DFT results

DFT-r2SCAN gives O interstitial near the amorphous HfO$_2$/amorphous In$_2$O$_3$ interface (layer: amorphous HfO$_2$, distance from interface 2: 3.0 Å, bonded atoms: 3 Hf + 1 O (charge 0), 3 Hf (charge -2)) (remark: one site in one model; shallow levels aren't counted) a stable charge state at the a-In$_2$O$_3$ VBM of 0.00 e and a most stable charge state when E$_F$ lies at the CBM of a-In$_2$O$_3$ of -2 e.